Calculated properties

Calculations on NaOTl in R-3m, no. 166 with r2SCAN+rVV10 yield a ρ of 7.35 g cm⁻³, a ΔE vs. competing phases of 56 meV atom⁻¹ and a cohesive energy of the solid of 3.15 eV/atom. Calculations on Cs2RbCuS2 in P42/mnm with r2SCAN+rVV10 yield a ρ of 3.46 g cm⁻³, a ΔE vs. competing phases of 89 meV atom⁻¹ and a cohesive energy of the solid of 3.11 eV/atom. Calculations on PtF2 in P42/mnm with r²SCAN yield a ρ of 6.20 g cm⁻³, a ΔE vs. competing phases of 240 meV atom⁻¹ and a cohesive energy of the solid of 3.44 eV/atom. With r2SCAN+D4, we obtain for BrOSb in Ama2, no. 40 a ρ of 4.85 g cm⁻³ and a ΔE vs. competing phases of 30 meV atom⁻¹. Calculations on W3Al8 in C2/m with r²SCAN yield a ρ of 7.77 g cm⁻³, a cohesive energy of the solid of 4.99 eV/atom and a N(E<sub>F</sub>) of 0.064 per eV per atom. Calculations on Sn6TaOF15 in Cc with r2SCAN+rVV10 yield a ρ of 5.26 g cm⁻³, a ΔE vs. competing phases of 5 meV atom⁻¹ and a cohesive energy of the solid of 4.62 eV/atom. Calculations on Ga<sub>2</sub>PaRu in Cmcm, no. 63 with r²SCAN yield a ρ of 10.77 g cm⁻³, a ΔE vs. competing phases of 4 meV atom⁻¹, a cohesive energy of the solid of 5.16 eV/atom and a N(E<sub>F</sub>) of 0.69 per eV per atom. With GGA-PBEsol, we obtain for O<sub>2</sub>Te<sub>3</sub>Th<sub>2</sub> in P4mm, no. 99 a ρ of 8.30 g cm⁻³ and a N(E<sub>F</sub>) of 0.38 per eV per atom. With r2SCAN+rVV10, we obtain for HgIn2Se2 in R-3m a ρ of 6.35 g cm⁻³ and a cohesive energy of the solid of 2.72 eV/atom. With r2SCAN+rVV10, we obtain for La3YSnSe3 in Pm-3m a ρ of 6.15 g cm⁻³, a ΔE vs. competing phases of 94 meV atom⁻¹, a cohesive energy of the solid of 5.41 eV/atom and a N(E<sub>F</sub>) of 0.49 per eV per atom. With r2SCAN+U, we obtain for CoO<sub>6</sub>Sb<sub>2</sub> in P-31m, no. 162 a ρ of 6.32 g cm⁻³ and a ΔE vs. competing phases of 82 meV atom⁻¹. With r²SCAN, we obtain for Zn3MoN4 in Pmn21 a ρ of 5.97 g cm⁻³, a ΔE vs. competing phases of -128 meV atom⁻¹ and a cohesive energy of the solid of 4.01 eV/atom. With r²SCAN, we obtain for Ir<sub>2</sub>Sr in Fd-3m, no. 227 a ρ of 13.73 g cm⁻³, a cohesive energy of the solid of 5.67 eV/atom and a N(E<sub>F</sub>) of 0.63 per eV per atom. Calculations on CuInPd<sub>2</sub> in I4/mmm, no. 139 with GGA-PBEsol yield a ρ of 10.87 g cm⁻³ and a N(E<sub>F</sub>) of 0.25 per eV per atom. With r²SCAN, we obtain for RuAsP in P2/m a ρ of 7.29 g cm⁻³, a ΔE vs. competing phases of 40 meV atom⁻¹ and a cohesive energy of the solid of 4.71 eV/atom. In experiments on RuAsP (loellingite, Pnnm), the density is 7.41 g/cm³ (298 K). Calculations on Bi<sub>2</sub>CdPb in R-3m, no. 166 with r2SCAN+rVV10 yield a ρ of 9.99 g cm⁻³, a ΔE vs. competing phases of 84 meV atom⁻¹, a cohesive energy of the solid of 2.30 eV/atom and a N(E<sub>F</sub>) of 0.56 per eV per atom. Calculations on La2ThO4Te in P4/mmm with r²SCAN yield a ρ of 7.53 g cm⁻³ and a cohesive energy of the solid of 7.05 eV/atom. With r2SCAN+rVV10, we obtain for InKSnTe<sub>4</sub> in Immm, no. 71 a ρ of 5.61 g cm⁻³, a ΔE vs. competing phases of 193 meV atom⁻¹, a cohesive energy of the solid of 2.83 eV/atom and a N(E<sub>F</sub>) of 0.30 per eV per atom. Calculations on Hg2TaOF5 in P1 with r2SCAN+rVV10 yield a ρ of 7.72 g cm⁻³ and a cohesive energy of the solid of 4.45 eV/atom. With r2SCAN+rVV10, we obtain for BaFS<sub>2</sub>Sb in P2<sub>1</sub>, no. 4 a ρ of 4.45 g cm⁻³, a ΔE vs. competing phases of 7 meV atom⁻¹ and a cohesive energy of the solid of 4.41 eV/atom. Calculations on HgTe2O5 in P-1 with r2SCAN+rVV10 yield a ρ of 6.97 g cm⁻³ and a cohesive energy of the solid of 3.41 eV/atom. With r²SCAN, we obtain for C<sub>2</sub>Ti<sub>3</sub> in Immm, no. 71 a ρ of 4.59 g cm⁻³, a cohesive energy of the solid of 6.71 eV/atom and a N(E<sub>F</sub>) of 0.537 per eV per atom. With rev-vdW-DF2, we obtain for Br<sub>6</sub>CaPd in R-3, no. 148 a ρ of 4.62 g cm⁻³. With r²SCAN, we obtain for CsP<sub>2</sub>Ru<sub>2</sub> in I4/mmm, no. 139 a ρ of 5.74 g cm⁻³, a cohesive energy of the solid of 4.75 eV/atom and a N(E<sub>F</sub>) of 0.448 per eV per atom. Calculations on Al<sub>2</sub>Nb<sub>5</sub>WZr<sub>4</sub> in Amm2, no. 38 with r²SCAN yield a ρ of 7.64 g cm⁻³, a ΔE vs. competing phases of 67 meV atom⁻¹, a cohesive energy of the solid of 5.99 eV/atom and a N(E<sub>F</sub>) of 1.30 per eV per atom. With r²SCAN, we obtain for Al<sub>2</sub>MoZn in I4/mmm, no. 139 a ρ of 6.16 g cm⁻³, a cohesive energy of the solid of 3.82 eV/atom and a N(E<sub>F</sub>) of 0.325 per eV per atom. With r2SCAN+rVV10, we obtain for GeHfTe<sub>4</sub> in P-3m1, no. 164 a ρ of 7.02 g cm⁻³, a ΔE vs. competing phases of 91 meV atom⁻¹, a cohesive energy of the solid of 3.90 eV/atom and a N(E<sub>F</sub>) of 0.40 per eV per atom. Experiment gives GeHfTe4 (orthorhombic, Cmc21) a density of 7.35 g/cm³ (113 K, X-ray density). Calculations on CdGaInTe<sub>4</sub> in I-4, no. 82 with r2SCAN+rVV10 yield a ρ of 5.74 g cm⁻³, a ΔE vs. competing phases of -3 meV atom⁻¹ and a cohesive energy of the solid of 2.89 eV/atom. Calculations on AuLiSn in Pnma, no. 62 with r²SCAN yield a ρ of 8.86 g cm⁻³, a ΔE vs. competing phases of 82 meV atom⁻¹, a cohesive energy of the solid of 3.10 eV/atom and a N(E<sub>F</sub>) of 0.16 per eV per atom. Calculations on FeOsTi<sub>2</sub> in Fm-3m, no. 225 with r²SCAN yield a ρ of 10.30 g cm⁻³, a ΔE vs. competing phases of 5 meV atom⁻¹, a cohesive energy of the solid of 6.05 eV/atom and a N(E<sub>F</sub>) of 0.18 per eV per atom. With r²SCAN, we obtain for Ac<sub>2</sub>GaO<sub>6</sub>Rh in R-3, no. 148 a ρ of 9.48 g cm⁻³, a ΔE vs. competing phases of 0 meV atom⁻¹ and a cohesive energy of the solid of 5.90 eV/atom. Calculations on LiRh2P in Fm-3m with r²SCAN yield a ρ of 8.69 g cm⁻³, a ΔE vs. competing phases of 39 meV atom⁻¹, a cohesive energy of the solid of 4.66 eV/atom and a N(E<sub>F</sub>) of 0.33 per eV per atom.